Calculated properties

Calculations on B2 AlIr (space group Pm-3m) with PBE yield a ⟨vF⟩ of 3.955 10⁵ m/s.
With r²SCAN, we obtain for MoW3 (space group Cmmm) (remark: doubtful) a ⟨vF⟩ of 7.896 10⁵ m/s.
With PBE, we obtain for Heusler Co2FeGe a ⟨vF⟩ of 2.626 10⁵ m/s and a largest atomic spin magnetic moment of 2.860 μB.
With PBE, we obtain for LiPt (space group P-6m2) a ⟨vF⟩ of 8.672 10⁵ m/s.
With r²SCAN, we obtain for LaCo2Ge (space group R-3m) a ⟨vF⟩ of 2.815 10⁵ m/s.
With WC, we obtain for CrB-type zirconium monosilicide (remark: doubtful) a ⟨vF⟩ of 4.874 10⁵ m/s.
Calculations on hcp Gd (space group P63/mmc) with r²SCAN yield a ⟨vF⟩ of 4.430 10⁵ m/s and a largest atomic spin magnetic moment of 7.092 μB. In the lab, it shows an ordered moment of 6.44 μB (single crystal, for Gd, local 4f moment by spin density integration, below saturation at unstated measurement temperature, excludes conduction electron polarization, polarized neutron diffraction).
With LDA, we obtain for L12 Pt3Ti (space group Pm-3m) a ⟨vF⟩ of 2.747 10⁵ m/s.
With RPBE, we obtain for L12 Cu3Pt (remark: doubtful) a ⟨vF⟩ of 6.026 10⁵ m/s.
Calculations on AgAlCoPt (space group F-43m) with r²SCAN yield a ⟨vF⟩ of 7.587 10⁵ m/s and a DOS spin polarization near EF of -30.46 %.
With PBEsol, we obtain for CuNi (space group P-6m2) a ⟨vF⟩ of 3.468 10⁵ m/s.
Calculations on cubic Sn3Y with PBE yield a ⟨vF⟩ of 7.198 10⁵ m/s.
With r²SCAN, we obtain for Th3Y (space group Pm-3m) (remark: doubtful) a ⟨vF⟩ of 3.618 10⁵ m/s.
Calculations on GdLi (space group Pm-3m) with PBE yield a ⟨vF⟩ of 2.672 10⁵ m/s and a largest atomic spin magnetic moment of 7.225 μB.
With LDA, we obtain for hafnium(III) nitride (HfN) (space group P6_3/mmc) (remark: doubtful) a ⟨vF⟩ of 4.974 10⁵ m/s.
Calculations on barium monosilicide (BaSi) (space group Cmcm) with PBE (remark: doubtful) yield a ⟨vF⟩ of 3.090 10⁵ m/s.
With PBE, we obtain for MgN2Ru (space group R3m) a ⟨vF⟩ of 1.787 10⁵ m/s.
Calculations on 1T-platinum ditelluride with PBEsol (remark: doubtful) yield a ⟨vF⟩ of 5.409 10⁵ m/s.
Calculations on TiMoP2 (space group Imm2) with PBE yield a ⟨vF⟩ of 2.871 10⁵ m/s, a Hill shear modulus of 104.5 GPa, an E_VRH of 262.2 GPa, a Poisson's ratio (Voigt–Reuss–Hill average) of 0.254, a longitudinal sound speed in the polycrystalline material of 7.413 km/s and an isotropic aggregate VS of 4.256 km/s.
Calculations on cobalt monoselenide (CoSe) (space group P4/nmm) with PBE+D3(BJ) yield a ⟨vF⟩ of 2.293 10⁵ m/s.
With PBE, we obtain for α-cobalt metal (remark: doubtful) a ⟨vF⟩ of 3.341 10⁵ m/s.
With WC, we obtain for GdTl3 (space group Pm-3m) a ⟨vF⟩ of 4.518 10⁵ m/s and a largest atomic spin magnetic moment of 6.944 μB.
With r²SCAN, we obtain for CIn2O (space group R3m) (remark: doubtful) a ⟨vF⟩ of 3.764 10⁵ m/s.
Calculations on CrB-type calcium monosilicide with PBEsol (remark: doubtful) yield a ⟨vF⟩ of 3.463 10⁵ m/s.
Calculations on GdSb (space group Fm-3m) with LDA yield a ⟨vF⟩ of 4.895 10⁵ m/s and a largest atomic spin magnetic moment of 6.772 μB.
With PBE, we obtain for CsCl-type AgLi (space group Pm-3m) (remark: doubtful) a ⟨vF⟩ of 8.783 10⁵ m/s.
Calculations on NbTi3 (space group I4/mmm) with PBEsol (remark: doubtful) yield a ⟨vF⟩ of 2.333 10⁵ m/s.
Calculations on S3Te (space group Im-3m) with PBEsol (remark: doubtful) yield a ⟨vF⟩ of 11.39 10⁵ m/s.
Calculations on GeAlAsSe (space group P4/mmm) with AM05 (remark: doubtful) yield a ⟨vF⟩ of 7.434 10⁵ m/s.
With LDA, we obtain for FeMnTe2 (space group P-3m1) a ⟨vF⟩ of 3.008 10⁵ m/s and a largest atomic spin magnetic moment of 3.394 μB.
Calculations on lithium nickel dioxide (LiNiO2) (space group C2/m) with PBE yield a ⟨vF⟩ of 1.396 10⁵ m/s and a largest atomic spin magnetic moment of 0.721 μB.
Calculations on LuIn3 (space group Pm-3m) with r²SCAN (remark: doubtful) yield a ⟨vF⟩ of 7.319 10⁵ m/s.